Computed values

At the HSE06 level, a neutral S_Mo center in WMoS₃Te (P3m1) (24-atom cell) shows a net spin magnetization integrated over the cell of 0.000 μB and a maximum spin magnetic moment on a single atom of 0.000 μB.
At the HSE06 level, an As_Se center in HfZr₂S₅Se (P3m1) (1 in 4) (remark: doubtful) shows a net spin magnetization integrated over the cell of 0.000 μB and a maximum spin magnetic moment on a single atom of 0.000 μB.
According to r2SCAN, a Bi_Se center (site 1 of 4) in WMoSe₂Te₂ (P3m1) (1 in 16) (remark: doubtful: the moment doesn't fit the electron count, so bands are partly filled on this k-mesh) has a net spin magnetization integrated over the cell of 0.629 μB and a maximum spin magnetic moment on a single atom of 0.174 μB.
At the rev-vdW-DF2 level, Cd substituting for Ag in ReAg2Cl6 (R-3) (25% Cd) shows a net spin magnetization integrated over the cell of 5 μB and a maximum spin magnetic moment on a single atom of 1.991 μB.
According to PBE+U+D3, a Bi_Mg center in cubic perovskite KMgF₃ (Pm3̄m) (1 in 7) has a net spin magnetization integrated over the cell of 1 μB and a maximum spin magnetic moment on a single atom of 0.482 μB.
According to r2SCAN, a neutral Sb vacancy (site 3 of 5) in InAl4Sb5 (P1) (30-atom cell) (remark: doubtful: the moment doesn't fit the electron count, so bands are partly filled on this k-mesh) has a net spin magnetization integrated over the cell of 0.778 μB and a maximum spin magnetic moment on a single atom of 0.119 μB.
At the PBE level, a Fe_Mn center in 2-MnP₄ (16.7% Fe) shows a net spin magnetization integrated over the cell of 1 μB and a maximum spin magnetic moment on a single atom of 0.653 μB.
According to PBE, a neutral Va_Si center in orthorhombic tridymite (SiO₂) (C222₁) (36-atom cell) has a net spin magnetization integrated over the cell of 4 μB and a maximum spin magnetic moment on a single atom of 0.713 μB.
At the r2SCAN+D3(BJ)-ATM level, a Mo_Nb center in PNbS₄ (I4̄) (1 in 8) (remark: doubtful) shows a net spin magnetization integrated over the cell of 1.061 μB.
At the rev-vdW-DF2 level, an As_Te center (site 2 of 3) in Cd₅HgS₃Te₃ (P3m1) (1 in 9) (remark: doubtful) shows a net spin magnetization integrated over the cell of 0.302 μB and a maximum spin magnetic moment on a single atom of 0.054 μB.
At the PBE level, a B_Si center in MgHfSi₂O₇ (C2) (1 in 6) shows a net spin magnetization integrated over the cell of 1 μB and a maximum spin magnetic moment on a single atom of 0.377 μB.
According to r2SCAN, Si₄O₇N (P1) (middle pair) has a net spin magnetization integrated over the cell of 2 μB and a maximum spin magnetic moment on a single atom of 0.552 μB.
At the HSE06 level, a neutral Li vacancy in LiMgN (Pnma) (24-atom cell) (remark: doubtful) shows a net spin magnetization integrated over the cell of 0.247 μB and a maximum spin magnetic moment on a single atom of 0.055 μB.
According to PBEsol, a Cl_O center (4-fold site) in Na₄SeSO₈ (F222) (1 in 16) has a net spin magnetization integrated over the cell of 1 μB and a maximum spin magnetic moment on a single atom of 0.220 μB.
At the PBE level, a P_S center (site 2 of 4) in Cs₆ZnSnS₆ (Cm) (1 in 12) shows a net spin magnetization integrated over the cell of 1 μB and a maximum spin magnetic moment on a single atom of 0.796 μB.
At the PBE0 level, a S_N center (site 1 of 6) in ScGaAlN₃ (P3m1) (5.56% S) (remark: doubtful) shows a net spin magnetization integrated over the cell of 0.500 μB and a maximum spin magnetic moment on a single atom of 0.127 μB.